DFT results

ωB97X-D3(BJ) predicts that the gas-phase protolysis HfF4 + PH3 → Hf(PH2)F3 + HF has a length of the new hafnium–phosphorus bond in the first reaction product of 2.57 angstrom, a Mayer bond index for the Hf-P bond formed in the first product of 1.04, a Hirshfeld charge of Hf in the first product of 0.90 e, a distance between the newly bonded H and F atoms in the second product of 0.93 angstrom and a H-F Mayer BO (bond formed, product 2) of 0.97.